Computed values

Sr3AsBr3 (Pm-3m, No. 221) by HISS => softest optical mode frequency at q = 0 (negative if unstable) 34.79 cm^-1
BaNi2P4 (I4/mmm, No. 139) by DFT (LDA) (remark: doubtful: it includes the strain energy of another functional's geometry) => formation enthalpy -0.75 eV atom⁻¹